{"formula": "Sc2InAlN4", "sg": "R-3m, #166", "case": "+1.5% biaxial strain in the (0001) plane, other dimensions held", "xc": "PET-OMAD-S (machine-learned potential)", "strain energy [meV/atom]": 7.461, "average of the two in-plane principal stresses (tension taken as positive) [GPa]": 7.160}
{"formula": "CdZn4SSe4", "sg": "I-4m2, #119", "xc": "PBEsol", "θ_D from elastic constants [K]": 260.6}